Calculated properties

A (001)-oriented surface of MnSe2O5 (C2/c, no. 15) (5.1 Å slab) was studied in PBEsol, where its surface energy σ equals 0.2 J/m2.